Computed values

Q: What does r²SCAN give for Dy₂HfS₅ (Pnma)?
A: The average QTAIM charge of Dy is 1.97 e, the average QTAIM charge of Hf is 2.25 e and the average QTAIM charge of S is -1.24 e.

Task: estimate the r²SCAN result for CeSF (cerium fluorosulfide) (P4/nmm).
Answer: average QTAIM charge of Ce 2.07 e, average QTAIM charge of S -1.24 e and average QTAIM charge of F -0.83 e

Q: What does r²SCAN+rVV10 give for BiBr₈CsHg₂ (P1̄)?
A: The average QTAIM charge of Cs is 0.87 e, the average QTAIM charge of Bi is 1.52 e, the average QTAIM charge of Hg is 0.73 e and the average QTAIM charge of Br is -0.48 e.

Q: What does r²SCAN give for CuLa₂Pt₃Sn₄ (P4̄m2)?
A: The average QTAIM charge of La is 1.63 e, the average QTAIM charge of Pt is -1.45 e, the average QTAIM charge of Cu is -0.27 e and the average QTAIM charge of Sn is 0.34 e.

Q: What does r²SCAN give for As₃Ca₂GaPt₇ (I4̄m2)?
A: The average QTAIM charge of Ca is 1.46 e, the average QTAIM charge of Pt is -0.54 e, the average QTAIM charge of Ga is 0.98 e and the average QTAIM charge of As is -0.04 e.

Q: What does r²SCAN+rVV10 give for Cl₂Cs₂F₄Ir (I4/mmm)?
A: The average QTAIM charge of Cs is 0.91 e, the average QTAIM charge of Ir is 1.86 e, the average QTAIM charge of Cl is -0.53 e and the average QTAIM charge of F is -0.66 e.

Task: estimate the r²SCAN result for CeHRuSi (P4/nmm).
Answer: average QTAIM charge of Ce 1.66 e, average QTAIM charge of Ru -1.04 e, average QTAIM charge of Si 0.07 e and average QTAIM charge of H -0.69 e

Q: What does r²SCAN give for GaLaSc (P4/nmm)?
A: The average QTAIM charge of La is 1.09 e, the average QTAIM charge of Sc is 1.26 e and the average QTAIM charge of Ga is -2.35 e.

Q: What does r²SCAN give for AgSi₃Y₂ (Imm2)?
A: The average QTAIM charge of Y is 1.67 e, the average QTAIM charge of Ag is -1.03 e and the average QTAIM charge of Si is -0.77 e.

Task: estimate the r²SCAN+U result for lammerite (copper arsenate).
Answer: average QTAIM charge of Cu 1.30 e, average QTAIM charge of As 2.82 e and average QTAIM charge of O -1.19 e

Task: estimate the r²SCAN result for Al₂CePd₂ (P4/nmm).
Answer: average QTAIM charge of Ce 1.54 e, average QTAIM charge of Pd -2.20 e and average QTAIM charge of Al 1.43 e

Task: estimate the r²SCAN result for GeS₄Se₄V₄ (F4̄3m).
Answer: average QTAIM charge of Ge 1.00 e, average QTAIM charge of V 1.43 e, average QTAIM charge of Se -0.74 e and average QTAIM charge of S -0.94 e

Q: What does r²SCAN give for MgNi5As3 (Cmcm)?
A: The average QTAIM charge of Mg is 1.64 e, the average QTAIM charge of Ni is -0.01 e and the average QTAIM charge of As is -0.53 e.

Q: What does r²SCAN give for Ga₈Pt₃Sr₃ (Immm)?
A: The average QTAIM charge of Sr is 1.37 e, the average QTAIM charge of Pt is -1.22 e and the average QTAIM charge of Ga is -0.06 e.

Q: What does r²SCAN give for FeGeW (F4̄3m)?
A: The average QTAIM charge of W is 0.77 e, the average QTAIM charge of Fe is -0.53 e and the average QTAIM charge of Ge is -0.24 e.

Task: estimate the r²SCAN result for NaAcPdO3 (Immm).
Answer: average QTAIM charge of Na 0.86 e, average QTAIM charge of Pd 0.73 e, average QTAIM charge of Ac 2.24 e and average QTAIM charge of O -1.28 e

Task: estimate the r²SCAN+rVV10 result for C₁₂H₁₄Cl₈N₂Sb₂ (P1̄).
Answer: average QTAIM charge of N -1.34 e, average QTAIM charge of H 0.12 e, average QTAIM charge of Sb 1.68 e, average QTAIM charge of C 0.23 e and average QTAIM charge of Cl -0.63 e

Task: estimate the r²SCAN result for olivine-type Mn₂S₄Si (Pnma).
Answer: average QTAIM charge of Mn 1.30 e, average QTAIM charge of Si 2.69 e and average QTAIM charge of S -1.32 e

Q: What does r²SCAN give for NbRhRuSc (F4̄3m)?
A: The average QTAIM charge of Sc is 1.55 e, the average QTAIM charge of Nb is 1.11 e, the average QTAIM charge of Ru is -1.32 e and the average QTAIM charge of Rh is -1.34 e.

Task: estimate the r²SCAN result for PbOsO3 (Fd-3m).
Answer: average QTAIM charge of Pb 1.04 e, average QTAIM charge of Os 2.22 e and average QTAIM charge of O -1.09 e

Task: estimate the r²SCAN+rVV10 result for C10H15N3O8 (P1).
Answer: average QTAIM charge of C 0.86 e, average QTAIM charge of H 0.35 e, average QTAIM charge of O -1.25 e and average QTAIM charge of N -1.30 e

Q: What does r²SCAN give for NiP₂V₃ (Pmc2₁)?
A: The average QTAIM charge of V is 1.01 e, the average QTAIM charge of Ni is -0.22 e and the average QTAIM charge of P is -1.41 e.

Task: estimate the r²SCAN result for BaCdO₆Se₂ (Pnma).
Answer: average QTAIM charge of Ba 1.70 e, average QTAIM charge of Cd 1.38 e, average QTAIM charge of Se 1.98 e and average QTAIM charge of O -1.17 e

Task: estimate the r²SCAN+rVV10 result for CaSbTe2F (P4/nmm).
Answer: average QTAIM charge of Ca 1.61 e, average QTAIM charge of Sb 0.59 e, average QTAIM charge of Te -0.66 e and average QTAIM charge of F -0.88 e